At the ωB97M-V/SMD//B3LYP-D4 with no outer waters level, [WOF2(OH)(H2O)2] dissolved in water (spin doublet, distorted octahedral coordination) shows a spin population on W of 0.94.